Simulation summary

| compound | case | method | remark | result |
|---|---|---|---|---|
| amorphous InGaZnO4 (cooled at 270 K/ps) | O atom (bonded to 2 In and 2 Zn at 1.99 to 2.09 Å), defect-free, quenched sample 3 | LAK on r2SCAN geometries | such values missed their lab check; a learned potential made the glass | ¹⁷O QCC (C_Q) -2.10 MHz |
| α-cristobalite SiO2 cut along the (101) plane and hydroxylated to 4.9 Q³ Si–OH groups per nm² | etch step (*O)3SiH + HF(g) → (*O)3SiF + H2(g) (HF replacing H), 1.63 nm² cell | r2SCAN+rVV10 | - | Si-F distance at the transition state (a bond that the reaction forms) 2.17 Å; H-H distance at the transition state (a bond that the reaction forms) 0.88 Å; fluorine–hydrogen separation in the transition state for the bond that breaks 1.32 Å; silicon–hydrogen separation in the transition state for the bond that breaks 1.70 Å; lower-bound value of the transition structure's imaginary frequency 718 cm-1 |